Computed values

* gas-phase dissociation GeH2(OMe)2⁺ → GeH2(OMe)⁺ + OCH3: ωB97M-V//ωB97X-D3(BJ) (remark: not checked against measurements) ΔE of dissociation at 0 K 1.60 eV
* anion dissociation (SeOF4⁻ → SeF4⁻ + O, gas phase): ωB97M-V//ωB97X-D3(BJ) (remark: not checked against measurements; unsure, as CCSD(T) disagrees) ΔE of dissociation at 0 K 3.26 eV
* the gas-phase dissociation BMe2(AsH3)⁺ → BMe2 + AsH3⁺: ωB97M-V//ωB97X-D3(BJ) (remark: not checked against measurements) ΔE of dissociation at 0 K 4.88 eV
* removal of a neutral OH fragment from Sc(OH)3⁺ in vacuum to leave Sc(OH)2⁺: ωB97M-V//ωB97X-D3(BJ) (remark: not checked against measurements) ΔE of dissociation at 0 K 1.29 eV
* the gas-phase dissociation Si(SiH3)Cl⁺ → Si(SiH3)⁺ + Cl: ωB97M-V//ωB97X-D3(BJ) (remark: not checked against measurements) ΔE of dissociation at 0 K 3.76 eV
* the gas-phase dissociation Zr(GeH3)Cl3⁻ → Zr(GeH3)Cl2 + Cl⁻: ωB97M-V//ωB97X-D3(BJ) (remark: not checked against measurements) ΔE of dissociation at 0 K 3.41 eV
* gas-phase dissociation SiH3(OCH2CF3)⁺ (in loosely held pieces) → SiH3⁺ + OCH2CF3: ωB97M-V//ωB97X-D3(BJ) (remark: not checked against measurements) ΔE of dissociation at 0 K 2.39 eV
* anion dissociation (CuHF⁻ → CuF⁻ + H, gas phase): ωB97M-V//ωB97X-D3(BJ) (remark: not checked against measurements) ΔE of dissociation at 0 K 3.66 eV